First-principles data

Q: What does r2SCAN give for Cu at an interstitial site in bixbyite Sc2O3 (remark: the spin is unsure; a lower state may be missing; the guest may have taken a host atom's site)?
A: The unpaired electron count at charge -1 is 0.0.

Q: What does scalar-relativistic r2SCAN give for an isolated system of one neutral silver atom and one neutral lanthanum atom (lowest-energy electronic state found)?
A: The highest occupied molecular orbital energy at a separation of 1.4 Å is -3.26 eV, the highest occupied molecular orbital energy at a separation of 1.5 Å is -3.22 eV, the highest occupied molecular orbital energy at a separation of 1.6 Å is -3.16 eV, the highest occupied molecular orbital energy at a separation of 1.8 Å is -3.00 eV, the highest occupied molecular orbital energy at a separation of 2 Å is -2.87 eV and the highest occupied molecular orbital energy at a separation of 2.2 Å is -3.03 eV.

Task: estimate the rev-vdW-DF2 result for Co(CH3N(CH3)CH2CHN(CH3)CH3) adsorbed on Al/Co-terminated CoAl(110).
Answer: net Bader charge of the adsorbate -0.31 e, ΔΦ (after minus before adsorption) at one adsorbate per 0.91 nm² -2.14 eV and highest harmonic wavenumber of the adsorbate 3042 cm-1

Task: estimate the r2SCAN+rVV10 result for a missing S atom in an unsupported single layer of 2H-WS2 under an in-plane biaxial tensile strain of 2% (remark: such values missed their lab check).
Answer: ε(0/1-) − E_v 1.52 eV, E_c − ε(0/1-) -0.05 eV and Fermi-level position of the 0/-1 charge-state transition, with the vacuum level as zero -4.30 eV